When the (11-20) MgPbS3Sn surface [P3m1] (9.9 Å slab) is calculated with HSE06, the ionization potential is 4.52 eV. When Te substituting for Bi (site 3 of 3) in Y4SbBi3 [P2/c] (16.7% Te) is calculated with PBEsol, the density of states within about 0.4 eV of the Fermi level is 0.229 states/eV per atom. We ran r²SCAN+rVV10 on a neutral Ga vacancy in InGaAl4Sb6 [Pm] (48-atom cell, from the pure elements) (remark: doubtful) and found that its formation energy is 2.41 eV. When NbS [P-6m2] is calculated with PBEsol+DMFT, the largest lasting moment of a d shell in the paramagnet is 0.134 μB and the largest instantaneous moment of a d shell is 1.715 μB. When a Bi_Te center (site 1 of 4) in a sheet of GeSb4SnTe8 (sublattice concentration 1/16) is calculated with PBEsol, the work function is 4.82 eV. When the (1 0 0) Ga2LaPdSi surface [Imm2] (12.5 Å slab) is calculated with PBEsol, the density of states within about 0.2 eV of the Fermi level is 0.405 states/eV per atom. We ran r²SCAN+SOC on a N_S center in Cu2GeS2Te [Imm2] (sublattice concentration 1/10) (remark: doubtful: it includes the strain energy of another functional's geometry) and found that its substitution energy is 2.21 eV. When Al2CuPd [P4/mmm] is calculated with r²SCAN+rVV10, the density of states within about 0.4 eV of the Fermi level is 0.195 states/eV per atom. When D019 SnTi3 [P63/mmc] is calculated with r2SCAN, the lattice constant a is 5.889 Å and the lattice constant c is 4.749 Å. In the lab, it shows a = 5.9 Å (Ni3Sn type). When CaYPd5Si2 [P4/mmm] is calculated with MS1, the density of states within about 0.4 eV of the Fermi level is 0.436 states/eV per atom. We ran PBEsol on Hf3Co2Ge3 [Cmcm] and found that its density of states within about 0.4 eV of the Fermi level is 0.696 states/eV per atom. When a 2D slab of Se6Sn2V [C2/m] (1-layer) is calculated with r²SCAN+D3(BJ), the cleavage energy is 0.33 J/m². We ran HSE06 on PdAu6 [P4/mmm] and found that its density of states within about 0.4 eV of the Fermi level is 0.227 states/eV per atom. We ran HSE06 on the (100) surface of PdAg3 [Pmmn] (11.6 Å film) (remark: doubtful: it includes the strain energy of another functional's geometry) and found that its surface energy is 0.88 J/m². When the (100) surface of BaAg2In2 [P4/nmm] (9.5 Å film) is calculated with WC, the density of states within about 0.2 eV of the Fermi level is 0.733 states/eV per atom. When the (10-11) Co6Si6Ta surface [P6/mmm] (7.3 Å slab) is calculated with HISS (remark: doubtful: it includes the strain energy of another functional's geometry), the surface energy is 2.61 J/m².